TlLiCa₃O₄ in Cm | r2SCAN+D4 | hole effective mass (harmonic mean over directions) 1.691 mₑ
ordered AlAs₀.₂₅Sb₀.₇₅ in Amm2 | PBEsol | hole effective mass (harmonic mean over directions) 0.195 mₑ | GH 30.67 GPa | isotropic Young's modulus in the Voigt–Reuss–Hill (VRH) scheme 78.05 GPa | ν_VRH 0.272 | empirically predicted hardness HV 4.632 GPa
KYTe₂ in P3̄m1 | SG4 | hole effective mass (harmonic mean over directions) 0.308 mₑ | GH 16.89 GPa | isotropic Young's modulus in the Voigt–Reuss–Hill (VRH) scheme 42.51 GPa | elastic constant C11 52.40 GPa | elastic constant C12 20.03 GPa
MgHgO2 in R-3m | rev-vdW-DF2 | hole effective mass (harmonic mean over directions) 1.347 mₑ
ordered Sr₂OI₀.₅Br₁.₅ in Cm | PBEsol (remark: doubtful: two programs disagree under PBEsol) | hole effective mass (harmonic mean over directions) 1.276 mₑ
InGaAlAs3 in Imm2 | LDA | hole effective mass (harmonic mean over directions) 0.094 mₑ
Cd₂MgZn₃S₆ in P1 | PBEsol | hole effective mass (harmonic mean over directions) 0.381 mₑ | GH 24.43 GPa | isotropic Young's modulus in the Voigt–Reuss–Hill (VRH) scheme 65.50 GPa | frequency of the highest optical mode at Γ in the computed cell 363.7 cm^-1 | mixing energy relative to CdZn₂S₃ and CdMg₂S₃ in the Cc structure 4.617 meV/atom | ν_VRH 0.340
LiRuCl₆ in P1̄ | PBEsol (remark: doubtful: the gap is so narrow that the bands may be inverted) | hole effective mass (harmonic mean over directions) 1.538 mₑ
Pt₂Si₂SO₅ in Cm | PBEsol (remark: doubtful) | hole effective mass (harmonic mean over directions) 0.669 mₑ
CsLiHfF₆ in P312 | MVS | hole effective mass (harmonic mean over directions) 2.683 mₑ
ordered In₀.₄Al₀.₆P₀.₈As₀.₂ in Imm2 | r2SCAN | hole effective mass (harmonic mean over directions) 0.404 mₑ
Sr6Bi3I2Br in C2/m | WC | hole effective mass (harmonic mean over directions) 0.314 mₑ | frequency of the highest optical mode at Γ in the computed cell 138.0 cm^-1
Hg₃S₂Se in C2/c | r2SCAN (remark: doubtful) | hole effective mass (harmonic mean over directions) 0.823 mₑ
Al5P2Sb3 in I-4m2 | TASK | hole effective mass (harmonic mean over directions) 0.282 mₑ
ordered Ba₀.₅Sr₀.₂₅Ca₀.₂₅O in P2/m | TASK | hole effective mass (harmonic mean over directions) 1.173 mₑ
ordered Mg₀.₈Zn₀.₂S₀.₆Se₀.₄ in R3m | r2SCAN | hole effective mass (harmonic mean over directions) 0.485 mₑ
ordered AlSe₀.₅S₀.₅ in P2/m | r2SCAN | hole effective mass (harmonic mean over directions) 0.647 mₑ
Sr₃Mg₂Cu₂As₄ in P3̄m1 | PBEsol | hole effective mass (harmonic mean over directions) 0.109 mₑ | GH 41.77 GPa | isotropic Young's modulus in the Voigt–Reuss–Hill (VRH) scheme 101.1 GPa | elastic constant C11 127.1 GPa | elastic constant C12 36.43 GPa
ordered Mg₁.₅Zn₀.₅SiO₄ in R3̄m | r2SCAN (remark: doubtful) | hole effective mass (harmonic mean over directions) 1.404 mₑ
CaMoN₂ in P6₃/mmc | mTASK (remark: doubtful: the gap is so narrow that the bands may be inverted) | hole effective mass (harmonic mean over directions) 0.253 mₑ
ordered Zn₀.₂₅Hg₀.₇₅S in R3m | r2SCAN (remark: doubtful: the gap is so narrow that the bands may be inverted) | hole effective mass (harmonic mean over directions) 0.087 mₑ
In₂GaBAs₄ in Pmm2 | r2SCAN+D4 (remark: doubtful: the gap is so narrow that the bands may be inverted) | hole effective mass (harmonic mean over directions) 0.051 mₑ
Pb4ZnS3Se2 in R3m | LAK | hole effective mass (harmonic mean over directions) 0.463 mₑ
MgNiO₂ in Pmmm | PBEsol | hole effective mass (harmonic mean over directions) 1.034 mₑ | GH 108.7 GPa | isotropic Young's modulus in the Voigt–Reuss–Hill (VRH) scheme 273.7 GPa | maximum local spin moment 1.288 μB | ν_VRH 0.259 | longitudinal acoustic velocity (polycrystalline average) 7.921 km s⁻¹
CsKLiInCl₆ in P3m1 | r2SCAN | hole effective mass (harmonic mean over directions) 1.843 mₑ
CaSnP₂ in I4̄2d | LDA | hole effective mass (harmonic mean over directions) 0.402 mₑ
PbCaF₄ in P4/mmm | r2SCAN | hole effective mass (harmonic mean over directions) 2.364 mₑ
ordered K₀.₅Rb₀.₅AlTe₂ in P2/m | LDA | hole effective mass (harmonic mean over directions) 0.837 mₑ
ordered MgPb₂Se₂.₅Te₀.₅ in P3m1 | r2SCAN+SOC | hole effective mass (harmonic mean over directions) 0.625 mₑ
Cd₂PCl₂ in C2/m | WC (remark: doubtful) | hole effective mass (harmonic mean over directions) 0.945 mₑ
Hf2SSe3 in C2/m | r2SCAN+D3(BJ) | hole effective mass (harmonic mean over directions) 0.284 mₑ | GH 24.53 GPa | isotropic Young's modulus in the Voigt–Reuss–Hill (VRH) scheme 59.44 GPa | ν_VRH 0.211
Na₄H₄TeS₃ in P1 | LDA | hole effective mass (harmonic mean over directions) 0.998 mₑ